ε-Ti2N (P42/mnm), (001) surface plane, 6.1 Å film / r2SCAN / work function φ 3.07 eV
Mg2LaNi (Cmcm), (001) surface, 16.5 Å film / r2SCAN / average DOS within approximately ±0.2 eV of the Fermi level 0.475 states/eV per atom
WVS3Se (P3m1), neutral V vacancy, 24-atom cell / LDA / average DOS within approximately ±0.4 eV of the Fermi level 0.373 states/eV per atom
Ga2AlP3 (P3m1), (11-20) surface, 7.7 Å film / PBE / computed smallest direct gap 1.554 eV
vacancy-ordered double perovskite Rb2SnBr6 (Fm-3m), Cs substituting for Rb, 1 in 8 / r2SCAN / substitution energy E_sub -0.22 eV
Sr2CuO4 (I4/mmm), (001) surface, 12.1 Å film / LDA / mean distance to the closest neighbouring atom 2.062 angstrom / geometric slab thickness excluding atomic radii 9.829 angstrom / min. internuclear distance 1.895 angstrom
Mg3ZnO4 (P3m1) / PBE / computed maximum bandgap in the neighbourhood of the Fermi energy 2.080 eV / computed E_LUMO − E_HOMO 2.080 eV
In2Ga2AlP5 (Cm), hafnium-for-indium substitution (site 1 of 2), 1 in 6 / PBEsol / substitution energy E_sub 0.05 eV
C38-type MnAlGe, silicon-for-germanium substitution, 25% Si / r2SCAN / average DOS within approximately ±0.4 eV of the Fermi level 0.334 states/eV per atom / near-EF spin polarization 31.35 % / M_tot per cell 9.284 μB / maximum site-projected spin moment 2.515 μB
Al2PAs (R3m), cadmium-for-aluminum substitution (next to 4 As), 1 in 16 / PBEsol+D3 (remark: doubtful: it includes the strain energy of another functional's geometry) / substitution energy E_sub 1.50 eV
Sn3Ge2 (Cm), neutral tin vacancy defect (site 2 of 6), 30-atom cell / PBE / computed E_LUMO − E_HOMO 0.000 eV
Al2O3, (100) thin film, about 12 Å thick, with Sc for the outermost Al / AM05 (remark: doubtful) / EA 3.09 eV